[r2SCAN] NaNbO3 (space group Pnma): E_hull = 7 meV/atom, cohesion energy = 5.94 eV atom⁻¹, mass per unit volume = 4.65 g/cm^3 [observed: NaNbO3 (orthorhombic, Pbcm): density = 4.55 g/cm³]